{"formula": "K2InSn2Cl7", "sg": "Imm2", "xc": "r2SCAN+rVV10 shifted to the HSE06 gap", "zero-frequency electronic refractive index": 1.93, "ε_inf": 3.73, "refractive index at 589 nm": 2.05, "long-wavelength birefringence": 0.159, "optical birefringence at 589 nm": 0.258, "ν_d": 8.1}
{"formula": "C15H12BrN3O", "sg": "P21, no. 4", "xc": "r2SCAN+rVV10 shifted to the HSE06 gap", "zero-frequency electronic refractive index": 1.83, "ε_inf": 3.35, "refractive index at 589 nm": 1.88, "long-wavelength birefringence": 0.159, "optical birefringence at 589 nm": 0.183, "ν_d": 21}